DFT results

compound & system & method & remark & core-level O 1s binding-energy shift (relative to its element's mean in the defect-free film) [eV] \\
\hline
a-InGaZnO$_4$ model prepared by cooling at 270 K/ps & O atom (neighbours Ga at 1.87 Å (which has 4 O), Ga at 2.04 Å (5 O), Zn at 2.24 Å (5 O), In at 2.25 Å (6 O), Zn at 2.48 Å (3 O); 3.72 Å from the defect) at an O vacancy (charge 0; the missing O was bonded to 1 In and 2 Zn; nearest metals Zn at 1.4 Å, In at 1.7 Å, Zn at 1.8 Å, In at 3.2 Å and Zn at 3.5 Å) & r²SCAN ΔSCF & not checked against measurements; a learned potential made the glass; the structure isn't a minimum in HSE06 & 0.38 \\